DFT results

We ran r2SCAN+rVV10 on the V_S⁰ defect (next to 3 Ta) in hexagonal TaMoS₄ (space group P6̄m2) (24-site supercell) and found that its electronic density of states near the Fermi level (within about 0.4 eV) is 0.233 states/eV per atom.

When the Pb_Sb⁰ defect in trigonal lead metaantimonate (space group P3̄1m) (27-site supercell, all Δμ = 0 relative to the elemental phases) is calculated with PET-OMat-S (machine-learned potential), the formation energy E_f is 3.47 eV.

When tetragonal Ti₂RuCu (110) (space group P4/mmm) (4.3 Å slab) is calculated with PBEsol, the electronic density of states near the Fermi level (within about 0.2 eV) is 1.058 states/eV per atom.

When monoclinic ordered Co₂Hf₀.₅Zr₀.₅Si₂ (010) (space group C2/m) (5.5 Å slab) is calculated with r2SCAN (remark: doubtful: it includes the strain energy of another functional's geometry), the surface formation energy is 2.80 J m-2.

When trigonal W₂Mo (101̄0) (space group P3̄m1) (3.8 Å slab) is calculated with PBE (remark: doubtful: it includes the strain energy of another functional's geometry), the surface formation energy is 3.50 J m-2.

When monoclinic Ga₂AlAs₃ (space group Cm) is calculated with PET-OMAD-S (machine-learned potential), the volume per atom is 22.8 Å3/atom.

When the (010) surface of AuCuSn2 (space group Pnnm) (10.9 Å film) is calculated with PBEsol, the work function Φ is 4.46 eV.

When NbSi3C4 (space group P3m1) is calculated with PBEsol, the elastic tensor component C33 is 485.4 GPa and the elastic tensor component C44 is 50.23 GPa.

When monoclinic TaWMo₂S₅Se₃ (space group Pm) is calculated with PET-OMAD-S (machine-learned potential) (remark: doubtful: it includes the strain energy of another functional's geometry), the mixing energy relative to W₂Mo₂S₅Se₃ and Ta₂Mo₂S₅Se₃ in the Pm structure is 5.526 meV/atom.

When an ultrathin sheet of trigonal WSSe (space group P3̄m1) (thickness of 3 layers) is calculated with LDA, the hole effective mass (harmonic mean over directions) is 0.763 m_e.

We ran HSEsol on monoclinic ordered Zr₀.₅Ti₀.₅O₂ (001) (space group P2/c) (5.2 Å slab) and found that its electron affinity (EA) is 2.69 eV.

When the V_Si⁰ defect (site 1 of 2) in tetragonal ordered Hf₀.₅Zr₀.₅SiO₄ (space group I4̄m2) (36-site supercell) is calculated with LDA, the M_tot per cell is 4 Bohr magnetons and the largest local spin magnetic moment μ_spin is 0.802 Bohr magnetons.

When the Br_Te defect (3-fold site) in rhombohedral PbSb₂Te₄ (space group R3̄m) (substituted fraction x = 1/16) is calculated with SevenNet-0 (machine-learned potential) (remark: doubtful: it includes the strain energy of another functional's geometry), the ΔE_sub is -0.69 eV.

When Ga2AlInAs3Sb (space group Pmm2) is calculated with PBEsol, the average distance d_avg from In to the 4 nearest atoms is 2.689 Å.

We ran PBE on the Alᵢ⁰ defect in tetragonal ordered In₀.₈₇₅Al₀.₁₂₅N (space group P4̄2m) (32-site supercell) and found that its maximum host-atom displacement Δr_max is 0.269 Å.

When the Li_As⁰ defect in tetragonal LiMnAs (space group P4/nmm) (24-site supercell, all Δμ = 0 relative to the elemental phases) is calculated with r2SCAN (remark: doubtful: it includes the strain energy of another functional's geometry), the formation energy E_f is 4.37 eV.